[r2SCAN+rVV10] Sn:HfO2 in the non-polar Pbcn phase, 6.25% Sn on cation sites, clamped to the polar phase's (001) plane at 0% biaxial strain, in its own lowest orientation, one quasi-random Hf30Sn2O64 cell: average effective coordination number of Sn = 5.9, mean bond length around Sn = 2.077 angstrom, average effective coordination number of Hf = 5.9, mean bond length around Hf = 2.092 angstrom, average effective coordination number of O = 2.9, mean bond length around O = 2.091 angstrom
[r2SCAN+rVV10] Sn:Hf0.5Zr0.5O2 in the non-polar Pbcn phase, 6.25% Sn on cation sites, clamped to the polar phase's (111) plane at +2% biaxial strain, in its own lowest orientation, one quasi-random Hf15Zr15Sn2O64 cell: average effective coordination number of Sn = 5.9, mean bond length around Sn = 2.065 angstrom, average effective coordination number of Hf = 5.8, mean bond length around Hf = 2.086 angstrom, average effective coordination number of Zr = 5.8, mean bond length around Zr = 2.107 angstrom